Computed values

K2SnAs2S6 (P-3)
functional: rev-vdW-DF2
enthalpy of formation: -0.66 eV atom⁻¹

wurtzite magnesium telluride
functional: DD-r²SCANH with spin-orbit coupling
calculated band gap: 3.91 eV
measured: band gap 3.49 eV (β, wurtzite, direct)

AcGaF6 (R-3m), temperature: 300
functional: self-consistent phonons (a learned potential corrected by PBEsol, on DFT's structure as the potential relaxed it when warm)
static frequency of the softest superlattice mode at 300 K from SCPH using an interatomic potential corrected to PBEsol: -31 cm^-1
static ω_min of the cell-doubling modes (SCPH, 300 K, PBEsol-corrected potential): 58 cm^-1
static SCPH frequency of the lowest Γ-point optical mode at 300 K with a PBEsol-corrected potential: -31 cm^-1
SCPH anharmonicity score at 300 K for the structure relaxed by a PBEsol-corrected machine-learned interatomic potential: 0.30
volume per atom at 300 K (SCPH, PBEsol-corrected ML potential): 12.83 Å³/atom
SCPH phonon stabilisation temperature with an interatomic potential corrected to PBEsol: 980 K

As2P2S4 (C2/c)
functional: an independent-particle absorption spectrum (r²SCAN, shifted to HSE06's gap)
Δn(589 nm): 0.046
refractive index n (λ = 589 nm): 2.55
calculated absorption onset relative to the band gap: 0.17 eV

BaSeS (P-1)
functional: r²SCAN+rVV10
mean atomic volume: 31.1 Å³/atom

ScMoB4 (Cmmm)
functional: DFT-r2SCAN
net spin moment: 0.00 μB/atom

LaPtH4 (Immm)
functional: r²SCAN+rVV10
largest principal value of ω_p: 4.20 eV
maximum-to-median ratio of the three principal plasma frequencies: 1.4

Li2CaMg2Tl5 (P4/mmm), wavelength: 300, thickness: 10
functional: DFT-PBEsol
yellowness (b*): 14
chroma C*: 15
solar absorption efficiency of a flat surface: 15 %
T_vis (daylight, 10 nm thick film): 43 %
width of the hyperbolic energy window: 0.00 eV
difference in reflectivity between polarization directions at a wavelength of 300 nm: 7 points